Computed values

Task: estimate the CCSD(T)//ωB97X-D3(BJ) result for the gas-phase dissociative ionization e⁻ + SbMe2(tBu) → SbMe(tBu)⁺ + CH3 + 2 e⁻ (remark: not checked against measurements).
Answer: thermochemical onset at 0 K 9.74 eV

Task: estimate the B2GP-PLYP-D3(BJ)//ωB97X-D3(BJ) result for the gas-phase dissociative ionization e⁻ + VH(vinyl)3 → VH(vinyl)2⁺ (rearranged) + C2H3 + 2 e⁻ (remark: not checked against measurements).
Answer: thermochemical onset at 0 K 8.08 eV

Q: What does CCSD(T)//ωB97X-D3(BJ) give for the gas-phase dipolar dissociation e⁻ + SiCl2(py) → SiCl(py)⁺ + Cl⁻ + e⁻ (py: pyridine) (remark: not checked against measurements)?
A: The thermochemical onset at 0 K is 6.44 eV.

Task: estimate the ωB97M-V//ωB97X-D3(BJ) result for the gas-phase dissociative electron attachment e⁻ + TiCl3(dmae) → TiCl3 + dmae⁻ (dmae: 2-dimethylaminoethoxo) (remark: not checked against measurements).
Answer: thermochemical onset at 0 K 2.50 eV

Task: estimate the ωB97M-V//ωB97X-D3(BJ) result for the gas-phase ion-pair formation e⁻ + YCp2Br → YCpBr⁺ + Cp⁻ + e⁻ (remark: not checked against measurements).
Answer: thermochemical onset at 0 K 8.38 eV

Q: What does B2GP-PLYP-D3(BJ)//ωB97X-D3(BJ) give for the gas-phase dissociative ionization e⁻ + LaCp2(SH) → LaCp(SH)⁺ + Cp + 2 e⁻ (remark: not checked against measurements)?
A: The thermochemical onset at 0 K is 9.65 eV.

Task: estimate the B2GP-PLYP-D3(BJ)//ωB97X-D3(BJ) result for the gas-phase dissociative ionization e⁻ + Zr(NMe2)2 → Zr(NMe2) + NMe2⁺ (rearranged) + 2 e⁻ (remark: not checked against measurements; a ground state's spin is unsure).
Answer: thermochemical onset at 0 K 9.59 eV

Q: What does r2SCAN-D4//ωB97X-D3(BJ) give for electron ionization of gaseous Y(NCO)3 with neutral loss of Y(NCO)2 to leave NCO⁺ and 2 free electrons (remark: not checked against measurements)?
A: The thermochemical onset at 0 K is 16.91 eV.

Q: What does ωB97M-V//ωB97X-D3(BJ) give for the gas-phase ion-pair formation e⁻ + Cr(CO)4(SMe2) → Cr(CO)4⁻ + Me2S⁺ + e⁻ (remark: not checked against measurements)?
A: The thermochemical onset at 0 K is 8.46 eV.

Task: estimate the CCSD(T)//ωB97X-D3(BJ) result for the gas-phase ion-pair formation e⁻ + PCl2(SMe) → PCl2⁻ + SMe⁺ (rearranged) + e⁻ (remark: not checked against measurements).
Answer: thermochemical onset at 0 K 8.90 eV

Task: estimate the CCSD(T)//ωB97X-D3(BJ) result for the gas-phase dissociative electron attachment e⁻ + GaMe2(NC4H8) → GaMe(NC4H8) + CH3⁻ (ligand: pyrrolidino) (remark: not checked against measurements).
Answer: thermochemical onset at 0 K 3.26 eV

Q: What does B2GP-PLYP-D3(BJ)//ωB97X-D3(BJ) give for the gas-phase dissociative electron attachment e⁻ + HfH(NMe2)2 → HfH(NMe2) + NMe2⁻ (remark: not checked against measurements; the spin-orbit correction may lower a closed shell slightly too much)?
A: The thermochemical onset at 0 K is 3.62 eV.

Q: What does ωB97M-V//ωB97X-D3(BJ) give for the gas-phase dissociative ionization e⁻ + GaMe2(NMe2) → GaMe2 + NMe2⁺ (rearranged) + 2 e⁻ (remark: not checked against measurements)?
A: The thermochemical onset at 0 K is 9.15 eV.

Task: estimate the B2GP-PLYP-D3(BJ)//ωB97X-D3(BJ) result for the gas-phase dissociative electron attachment e⁻ + VH(NHMe)3 → VH(NHMe)2⁻ + NHMe (remark: not checked against measurements).
Answer: thermochemical onset at 0 K 2.77 eV

Q: What does CCSD(T)//ωB97X-D3(BJ) give for the gas-phase dissociative ionization e⁻ + BMe2(CH2tBu) → BMe2⁺ + CH2tBu + 2 e⁻ (remark: not checked against measurements)?
A: The thermochemical onset at 0 K is 10.33 eV.

Task: estimate the CCSD(T)//ωB97X-D3(BJ) result for the reaction HfCl3(O2CH)(g) + e⁻ → HfCl2(O2CH)⁺(g) + Cl⁻(g) + e⁻ (remark: not checked against measurements).
Answer: thermochemical onset at 0 K 8.34 eV

Task: estimate the PBE0-D3(BJ)//ωB97X-D3(BJ) result for the gas-phase dissociative electron attachment e⁻ + Si(OMe)3(dmae) → Si(OMe)3⁻ + dmae (dmae: 2-dimethylaminoethoxo) (remark: not checked against measurements).
Answer: thermochemical onset at 0 K 3.66 eV

Task: estimate the r2SCAN-D4//ωB97X-D3(BJ) result for the gas-phase dissociative electron attachment e⁻ + RhCp(CO)(thf) → Rh(CO)(thf) + Cp⁻ (thf: tetrahydrofuran) (remark: not checked against measurements).
Answer: thermochemical onset at 0 K 1.22 eV

Q: What does r2SCAN-D4//ωB97X-D3(BJ) give for the gas-phase dissociative electron attachment e⁻ + V(NtBu)H3 → VH3⁻ + NtBu (remark: not checked against measurements; the double hybrid and the other functionals disagree)?
A: The thermochemical onset at 0 K is 3.04 eV.

Task: estimate the PBE0-D3(BJ)//ωB97X-D3(BJ) result for the gas-phase ion-pair formation e⁻ + GaMe2(hmds) → GaMe2⁺ + hmds⁻ + e⁻ (hmds: bis(trimethylsilyl)amido) (remark: not checked against measurements).
Answer: thermochemical onset at 0 K 7.47 eV

Q: What does B2GP-PLYP-D3(BJ)//ωB97X-D3(BJ) give for the gas-phase ion-pair formation e⁻ + WOCl4·C5H5N → WOCl4⁻ + C5H5N⁺ + e⁻ (py: pyridine) (remark: not checked against measurements)?
A: The thermochemical onset at 0 K is 6.80 eV.

Task: estimate the CCSD(T)//ωB97X-D3(BJ) result for the gas-phase dissociative electron attachment e⁻ + B(CH2SiMe3)Cl2 → BCl2 + CH2SiMe3⁻ (remark: not checked against measurements).
Answer: thermochemical onset at 0 K 3.73 eV

Task: estimate the r2SCAN-D4//ωB97X-D3(BJ) result for the gas-phase dissociative electron attachment e⁻ + Te(OH)(OtBu) → Te(OtBu) + OH⁻ (remark: not checked against measurements).
Answer: thermochemical onset at 0 K 1.16 eV

Task: estimate the ωB97M-V//ωB97X-D3(BJ) result for the gas-phase ion-pair formation e⁻ + GeMe3(NiPr2) → GeMe2(NiPr2)⁺ + CH3⁻ + e⁻ (remark: not checked against measurements).
Answer: thermochemical onset at 0 K 8.70 eV

Task: estimate the CCSD(T)//ωB97X-D3(BJ) result for the gas-phase dissociative electron attachment e⁻ + Se(tBu)2 → Se(tBu) + tBu⁻ (remark: not checked against measurements).
Answer: thermochemical onset at 0 K 2.47 eV

Task: estimate the B2GP-PLYP-D3(BJ)//ωB97X-D3(BJ) result for the gas-phase dissociative ionization e⁻ + Cr(CO)4(CNMe) → Cr(CO)4 + CNMe⁺ + 2 e⁻ (CNMe: methyl isocyanide) (remark: this method's mean absolute error is over its lab check's limit).
Answer: thermochemical onset at 0 K 13.38 eV

Q: What does B2GP-PLYP-D3(BJ)//ωB97X-D3(BJ) give for the gas-phase dissociative ionization e⁻ + Pt(MeCp)HMe2 → PtHMe2 + MeCp⁺ + 2 e⁻ (remark: not checked against measurements; a ground state's spin is unsure)?
A: The thermochemical onset at 0 K is 11.52 eV.

Q: What does ωB97M-V//ωB97X-D3(BJ) give for the gas-phase ion-pair formation e⁻ + Cu(acac)(PMe3) → Cu(acac)⁻ + PMe3⁺ + e⁻ (acac: acetylacetonato) (remark: not checked against measurements)?
A: The thermochemical onset at 0 K is 9.23 eV.

Q: What does r2SCAN-D4//ωB97X-D3(BJ) give for the gas-phase dissociative electron attachment e⁻ + MnCp(CO)(PF3) → Mn(CO)(PF3)⁻ + Cp (remark: not checked against measurements; the double hybrid and the other functionals disagree; a ground state's spin is unsure)?
A: The thermochemical onset at 0 K is 2.63 eV.

Task: estimate the r2SCAN-D4//ωB97X-D3(BJ) result for the gas-phase ion-pair formation e⁻ + SiMe2(NMe2) → SiMe2⁻ + NMe2⁺ (rearranged) + e⁻ (remark: not checked against measurements).
Answer: thermochemical onset at 0 K 8.31 eV

Q: What does CCSD(T)//ωB97X-D3(BJ) give for the gas-phase dissociative electron attachment e⁻ + SiPhCl3 → SiCl3 + Ph⁻ (remark: not checked against measurements)?
A: The thermochemical onset at 0 K is 3.33 eV.

Q: What does PBE0-D3(BJ)//ωB97X-D3(BJ) give for the gas-phase dissociative ionization e⁻ + Hf(NMe2)3(OiPr) → Hf(NMe2)2(OiPr) + NMe2⁺ (rearranged) + 2 e⁻ (remark: not checked against measurements)?
A: The thermochemical onset at 0 K is 9.79 eV.